aqueous-phase Si-N cleavage by HF + HCl in Si(NHSiH₃)₂(NH₂)-NH₂ (SiN cluster model) (associative route in 1 M pre-associated etchant with 3 extra explicit solvent waters) was studied in LC-ωPBE-D3(BJ)/SMD//B3LYP-D4 (remark: this method missed its lab check; the change with temperature is unreliable; ωB97M-V's Si-N barriers are far below those from measured etch rates), where its log10 of the Eyring rate constant per bond (s⁻¹) at 80 °C and 1 M preassociated etchant equals 4.1. An As vacancy adjacent to Ga on the As site in gallium(III) arsenide (GaAs) (spin-polarized, total moment 0 μB at charge state +1 and 1 μB at charge state 0, not the lowest-energy structure but a metastable one at charge state 0) was studied in r2SCAN meta-GGA (remark: from an extrapolated curve; such barriers missed their lab check, and real ones can be far lower), where its classical barrier for electron capture at charge state +1 (configuration-coordinate diagram) equals 0.00 eV.